DFT results

Calculations on the surface reaction Pt(CH$_2$)(CH$_3$)(CO)$_2$_ads → Pt(CH$_3$)(CO)$_2$_ads + CH$_2$_ads over Pt(111) with rev-vdW-DF2 (remark: the barrier may be far too high, as the path may not begin at the reactant's lowest pose) yield a breaking Pt-C bond distance at the TS of 2.37 Å, a magnitude of the imaginary vibrational wavenumber at the saddle point, slab kept rigid of 250 cm-1, a q$_{Bader}$(ads) at the TS of -0.08 e and a ZPE correction to the forward barrier of -0.04 eV.